Crystal, Symmetry, System, Functional, Remark, Local p-channel spin population (PAW-sphere projection) [electrons]
corundum (Al2O3), -, "complex formed by C replacing O and Ga replacing Al, charge +1, spin 1/2, about C1 symmetry, nucleus: O with 4 Al at 1.85 to 2.17 Å, 2.5 Å from the atom with the most spin", HSE06 hybrid DFT, this charge is never the stable one, 0.046
monoclinic HfO2, P2_1/c, "complex formed by N replacing O and Sn replacing Hf, charge 0, spin 1/2, on the O site with 3 Hf at a mean 2.08 Å, about C1 symmetry, nucleus: O with 4 Hf at 2.13 to 2.25 Å, 2.98 Å from the atom with the most spin", HSE06 hybrid DFT, this charge is never the stable one, 0.010